v2-sregTM run on Mg2NiSi(10-10) (P63/mmc, no. 194), 10.6 Å film finished: density of states N(E) averaged over approximately EF ± 0.4 eV = 0.364 states/eV per atom
Stillinger-Weber (force field) run on Cd4HgTeSSe3 (Pm, no. 6) finished: VRH shear modulus G = 26.84 GPa, isotropic Young's modulus in the Voigt–Reuss–Hill (VRH) scheme = 68.64 GPa, highest Γ-point phonon frequency of the simulation cell = 354.8 cm-1, excess enthalpy over a mechanical mixture of R3m Cd4HgS2Se3 and R3m Cd4HgTe2Se3 = 2.281 meV atom⁻¹, νH = 0.279, polycrystalline P-wave velocity = 3.777 km s⁻¹
DFT-LDA run on Y2PdCuAl4 (Amm2, no. 38), Au_Cu center, 1 in 4 finished: density of states N(E) averaged over approximately EF ± 0.4 eV = 0.353 states/eV per atom
r2SCAN+SOC run on Sc3TiIr4(110) (P4/mmm, no. 123), 10.9 Å film finished: work function = 4.20 eV
WC run on Co3Al4(0001) (R-3m, no. 166), 12.8 Å film (remark: doubtful: it includes the strain energy of another functional's geometry) finished: γ_surf = 1.83 J/m²
HSE03 run on RbNbAsO5Cl(100) (P4/nmm, no. 129), 13.4 Å film finished: VBM depth below vacuum = 8.32 eV
SG4 run on La2YPt2 (P4/mbm, no. 127), neutral Y_Pt center, 30-atom cell finished: density of states N(E) averaged over approximately EF ± 0.4 eV = 1.030 states/eV per atom
hybrid DFT (HSE06) run on LaYBiTe (R3m, no. 160), P_Te center, 1 in 7 finished: ΔE_sub = -0.26 eV
DFT (r2SCAN) run on Pt2AlIn2 (Cm, no. 8) finished: ρ_calc = 11.37 g/cm^3, nearest-neighbor distance averaged over all atoms = 2.626 Å, mean separation ⟨d⟩ between indium and its 6 closest neighbors = 2.775 Å, mean separation ⟨d⟩ between aluminum and its 6 closest neighbors = 2.794 Å
DFT (r2SCAN) run on Mg7In2Ga2 (C2/m, no. 12), Pb_In center, 1 in 6 finished: ΔE_sub = 0.19 eV
DFT (PBEsol) run on LaAuGa2 (Cmcm, no. 63) finished: E_form = -0.72 eV/atom
hybrid DFT (HSE06) run on MgCd3Te4 (Cm) finished: volume = 35.0 Å³/atom
DFT (PBEsol) run on Ti2AlO5(001) (Cmcm, no. 63), 9.7 Å film finished: γ_surf = 1.54 J/m²
DFT (r2SCAN) run on V5Al2 (C2/m), (100) surface, 13.7 Å film finished: density of states N(E) averaged over approximately EF ± 0.2 eV = 0.960 states/eV per atom
r2SCAN+D3(BJ) run on Sc6PtP2Se3 (P-1, no. 2) finished: density of states N(E) averaged over approximately EF ± 0.4 eV = 0.469 states/eV per atom
DFT (PBEsol) run on ordered PtGe0.5Si0.5 (P21/m, no. 11), neutral Si_Pt center (site 2 of 2), 32-atom cell, from the pure elements finished: E_f = 2.54 eV
hybrid DFT (HSE06) run on Ti2N2O (P1), neutral O vacancy (site 1 of 3), 30-atom cell finished: calculated maximum gap around the Fermi energy = 1.406 eV, calculated energy of the lowest unoccupied state relative to the highest occupied state = 0.525 eV
vdW-DF3-opt2 run on Au4CuGa (Cmmm, no. 65) (remark: doubtful: it includes the strain energy of another functional's geometry) finished: E_form = -0.08 eV/atom
PET-OMat-S (machine-learned potential) run on W2MoVO8 (Cmmm) (remark: doubtful: it relaxed to a cell whose proportions differ from the given one's by over 8%) finished: volume = 11.9 Å³/atom
HSE03 run on YNiGe2 (Cmcm, no. 63) finished: density of states N(E) averaged over approximately EF ± 0.2 eV = 0.333 states/eV per atom
MACE-MPA-0 (machine-learned potential) run on uranium trisilicide (Pm-3m, no. 221), Zr_U center, 1 in 8 finished: ΔE_sub = 0.58 eV
DFT (PBEsol) run on CsSnSb (P3m1), Se substituting for Sb, 1 in 9 (remark: doubtful) finished: calculated maximum gap around the Fermi energy = 0.312 eV
optB86b-vdW run on MnCo4Ge6 (I-42m, no. 121), Sn_Ge center (4-fold site), 1 in 18 finished: density of states N(E) averaged over approximately EF ± 0.4 eV = 0.438 states/eV per atom, spin polarization near the Fermi level = -19.62 %, total spin magnetic moment of the cell = 14.01 μB, largest local spin magnetic moment μ_spin = 3.898 μB
DFT (r2SCAN) run on RuCo3 (P-6m2), (11-20) surface, 7.7 Å film finished: magnetization M = 1.52 μB per atom